manganese cobalt phosphide (MnCo₄P) (space group Cmcm) was studied in r²SCAN, where its FM stabilisation energy against the most favourable competing order equals 57 meV per magnetic atom. Within r²SCAN+U+rVV10, potassium manganese oxide (KMnO₂) (space group Pmc2₁) is found to have a FM stabilisation energy against the most favourable competing order of -48.8 meV per magnetic atom.